DFT results

Ga-Zn-O in the amorphous phase (Ga:Zn at. ratio 2:1), 11 O atoms (those within 4 Å of the defect) at interstitial H (charge -1; as H on metal; nearest metals Ga at 1.6 Å, Zn at 1.8 Å, Zn at 3.0 Å, Ga at 3.4 Å and Ga at 3.4 Å); r²SCAN (remark: not checked against measurements; a learned potential made the glass; usually not the lowest form at this charge; without the cell's charged background, about 0.2 eV higher per unit of positive charge); average initial-state O 1s core-level binding energy shift relative to the same atoms in the defect-free structure: -0.21 eV
In-Ga-O in the amorphous phase (In:Ga at. ratio 2:1), 10 O atoms (those within 4 Å of the defect) at interstitial H (charge -1; as H on metal; nearest metals In at 1.8 Å, In at 2.3 Å, Ga at 2.5 Å, In at 3.2 Å and Ga at 3.5 Å); r²SCAN (remark: not checked against measurements; a learned potential made the glass; usually not the lowest form at this charge; without the cell's charged background, about 0.2 eV higher per unit of positive charge); average initial-state O 1s core-level binding energy shift relative to the same atoms in the defect-free structure: -0.14 eV
In-Ga-O in the amorphous phase (In:Ga at. ratio 1:2), 10 non-hydroxyl O atoms (those within 4 Å of the defect) at interstitial H (charge -1; as a hydroxyl; nearest metals Ga at 2.5 Å, In at 2.6 Å, Ga at 2.8 Å, In at 2.9 Å and Ga at 2.9 Å); r²SCAN (remark: not checked against measurements; a learned potential made the glass; metals trap two of the electrons, and in HSE06 such forms are almost never as stable as charge +1; includes a lasting rearrangement of the glass; without the cell's charged background, about 0.2 eV higher per unit of positive charge); average initial-state O 1s core-level binding energy shift relative to the same atoms in the defect-free structure: 0.21 eV